DFT results

1. amorphous oxide with a metal composition of In:Ga:Zn = 1:1:4, Zn atom (bonded to 4 O; 3.25 Å from the defect) at an O vacancy (charge +2; the missing O was bonded to 1 In, 1 Ga and 1 Zn; nearest metals Ga at 1.9 Å, In at 2.1 Å, Zn at 2.3 Å, Zn at 3.2 Å and Zn at 3.3 Å): DFT (r2SCAN) (remark: not checked against measurements; a learned potential made the glass; includes a lasting rearrangement of the glass; without the cell's charged background, about 0.2 eV higher per unit of positive charge; with the core hole its sign may differ) initial-state Zn 1s binding-energy shift (relative to its element's mean in the defect-free film) 0.25 eV, initial-state Zn 1s binding-energy shift (relative to the same atom without the defect) 0.23 eV
2. iridium monosilicide [No. 62], stoichiometric composition: RPBE + transition-state theory with r2SCAN vibrations (remark: the same calculation in r2SCAN missed its lab check on diffusion in compounds; the perfect crystal would probably distort at 0 K; the crystal distorts easily, so it may depend on the cell; may not be converged with the cell's size; a lower path may exist) Arrhenius activation energy at 300 °C of the net-transport (not tracer) diffusivity of whole formula units (along b) 3.50 eV, log10 of the net-transport (not tracer) diffusivity of whole formula units in cm²/s at 100 °C (along b) -51.3, log10 of the net-transport (not tracer) diffusivity of whole formula units in cm²/s at 300 °C (along b) -34.8, log10 of the net-transport (not tracer) diffusivity of whole formula units in cm²/s at 400 °C (along b) -30.3
3. normal Si-Si bond near the interface between SiO₂ and Si₀.₇₅Ge₀.₂₅(001) strained to the Si lattice constant, 1.6 Å into the Si0.75Ge0.25 from interface 1, total charge 0, reaction: Si-Si + HCl → Si-Cl + H-Si: RPBE (remark: one path at one site in one model; not checked against measurements) energy of the initial state relative to the neutral site alone and HCl in the gas 1.30 eV, energy of the final state relative to the neutral site alone and HCl in the gas 1.89 eV
4. cubic cadmium(II) sulfide [No. 216], C_S, Δμi = 0 for all elements, relative to the elemental phases: rev-vdW-DF2 with HSE06 band edges (remark: not checked against measurements) formation energy with Fermi level in mid gap 6.32 eV, most stable charge with Fermi level in mid gap 0.00 e